compound; symmetry; case; theory; ηPV (638 nm laser illumination) [%]; open-circuit photovoltage under laser excitation at 638 nm [V]; Isc per watt of incident laser power at 638 nm [mA/W]; fill factor (FF) under a 638 nm laser [%]
AsSbSe3; P21/c, no. 14; light: 638, lifetime: 1, gap: HSE06, bands: semilocal; a photovoltaic cell's simulation (drift-diffusion, with HSE06's gap and AMSET on r2SCAN's bands); 20.4; 1.08; 264; 72